formula  case  functional  shortest bond from adsorbate C to surface Ir [Å]  longest C-C bond length within the adsorbate [Å]  C-H bond length within the adsorbate [Å]
CCHCHCHC adsorbed on Ir(111) precovered with 3.9 N per nm²  1.03 nm² cell  rev-vdW-DF2  2.00  1.41  1.09